First-principles data

Crystal & System & Functional & Remark & Result \\
\hline
non-crystalline ZrO2 layer over a non-crystalline Al2O3 underlayer & O vacancy (charge 0; 1.1 Å into the amorphous Al2O3 from the interface; nearest its centre are Al at 1.5 Å, Al at 1.7 Å and Zr at 2.0 Å) in a stack & PBEsol on HSE06 geometries & atoms' shifts narrowly missed their lab check; one small model of the interface & initial-state O 1s binding-energy shift caused by the defect (mean over 2 atoms 3.4 Å from the defect's centre) -0.18 eV; initial-state Al 2p binding-energy shift caused by the defect (mean over 2 atoms 3.4 Å from the defect's centre) -0.10 eV; initial-state O 1s binding-energy shift caused by the defect (one atom 3.5 Å from the defect's centre) 0.02 eV \\
non-crystalline Al2O3 layer over a non-crystalline SiO2 underlayer & interstitial H (charge +1; 0.1 Å into the amorphous Al2O3 from the interface; nearest its centre are H at 0.0 Å, O at 1.0 Å and O at 1.5 Å) in a stack & PBEsol on HSE06 geometries & atoms' shifts narrowly missed their lab check; one small model of the interface; includes a wider rearrangement of the stack & initial-state O 1s binding-energy shift caused by the defect (one atom 1.0 Å from the defect's centre) 2.14 eV; initial-state O 1s binding-energy shift caused by the defect (one atom 1.5 Å from the defect's centre) -0.43 eV; initial-state Al 2p binding-energy shift caused by the defect (one atom 2.2 Å from the defect's centre) 1.20 eV; initial-state Si 2p binding-energy shift caused by the defect (one atom 2.2 Å from the defect's centre) 0.79 eV; initial-state Si 2p binding-energy shift caused by the defect (one atom 2.4 Å from the defect's centre) -0.20 eV; initial-state O 1s binding-energy shift caused by the defect (one atom 2.5 Å from the defect's centre) -0.04 eV \\
amorphous SiO2 on an amorphous InGaZnO4 substrate (structural model 2) & C on O's site with added F (charge +5; 4.4 Å into the amorphous InGaZnO4 from the interface; nearest its centre are O at 1.6 Å, C at 1.8 Å and F at 1.8 Å) in a stack & PBEsol on HSE06 geometries & atoms' shifts narrowly missed their lab check; one small model of the interface; includes a wider rearrangement of the stack; an unsure alignment; atoms move off their sites & initial-state O 1s binding-energy shift caused by the defect (one atom 1.6 Å from the defect's centre) 2.21 eV; initial-state Zn 2p binding-energy shift caused by the defect (one atom 1.8 Å from the defect's centre) 0.19 eV; initial-state O 1s binding-energy shift caused by the defect (one atom 1.9 Å from the defect's centre) 0.99 eV; initial-state Zn 2p binding-energy shift caused by the defect (one atom 2.4 Å from the defect's centre) 0.73 eV; initial-state O 1s binding-energy shift caused by the defect (one atom 2.4 Å from the defect's centre) 0.70 eV; initial-state O 1s binding-energy shift caused by the defect (one atom 2.5 Å from the defect's centre) 0.99 eV \\
amorphous-Al2O3/β-Ga2O3(-201) stack & interstitial H (charge +1; 4.0 Å into the β-Ga2O3 from the interface; nearest its centre are H at 0.0 Å, O at 1.0 Å and O at 2.3 Å) in a stack & PBEsol on HSE06 geometries & atoms' shifts narrowly missed their lab check; one small model of the interface; the glass has partly ordered & initial-state O 1s binding-energy shift caused by the defect (one atom 3.1 Å from the defect's centre) 0.64 eV; initial-state O 1s binding-energy shift caused by the defect (one atom 3.2 Å from the defect's centre) 0.32 eV; initial-state Ga 2p binding-energy shift caused by the defect (one atom 3.2 Å from the defect's centre) 0.35 eV \\